Simulation summary

cobalt–platinum neutral-atom pair in isolation, lowest electronic state obtained, classical binary collision, repulsive part of the potential only, cobalt on platinum at rest, incident energy in the lab frame by scalar-relativistic r2SCAN (remark: not checked against measurements) => nuclear stopping cross section at 130 eV 193 eV Å², nuclear stopping cross section at 391 eV 380 eV Å², nuclear stopping cross section at 1302 eV 738 eV Å², nuclear stopping cross section at 3906 eV 1250 eV Å²
gallium–arsenic neutral-atom pair in isolation, lowest electronic state obtained, classical binary collision, repulsive part of the potential only, gallium on arsenic at rest, incident energy in the lab frame by scalar-relativistic r2SCAN (remark: not checked against measurements) => nuclear stopping cross section at 193 eV 354 eV Å², nuclear stopping cross section at 579 eV 677 eV Å², nuclear stopping cross section at 1931 eV 1280 eV Å², nuclear stopping cross section at 5792 eV 1960 eV Å²
calcium–osmium neutral-atom pair in isolation, lowest electronic state obtained, classical binary collision, repulsive part of the potential only, calcium on osmium at rest, incident energy in the lab frame by scalar-relativistic r2SCAN (remark: not checked against measurements) => nuclear stopping cross section at 121 eV 141 eV Å², nuclear stopping cross section at 363 eV 274 eV Å², nuclear stopping cross section at 1211 eV 516 eV Å², nuclear stopping cross section at 3632 eV 815 eV Å²
an isolated pair of neutral In and La atoms, lowest electronic state found, classical scattering by the repulsive part of the potential, In striking La at rest, by laboratory energy by scalar-relativistic r2SCAN (remark: not checked against measurements) => nuclear stopping cross section at 183 eV 530 eV Å², nuclear stopping cross section at 548 eV 996 eV Å², nuclear stopping cross section at 1827 eV 1880 eV Å², nuclear stopping cross section at 5480 eV 3040 eV Å²